[DFT (r2SCAN)] Fe5Co4Ge (space group C2/m), (100) surface, 17.2 Å film: surface energy = 3.08 J/m²